Calculated properties

| Crystal | Symmetry | Theory | Log moment slope with log volume | Hydrostatic bulk modulus [GPa] |
|---|---|---|---|---|
| Co$_2$RuAlC | No. 123 | r2SCAN | 2.36 | 229 |